Computed values

Within r²SCAN, UAuSn (space group P63/mmc) is found to have a magnetization M of 0.0 μB/atom.
Sc₅Pd₂Pt (space group I4/mcm, no. 140) was studied in r²SCAN, where its Pd–Pd nearest-neighbor distance equals 2.62 Å, its distance between the nearest scandium and palladium atoms equals 2.64 Å and its distance between the nearest scandium and platinum atoms equals 2.87 Å.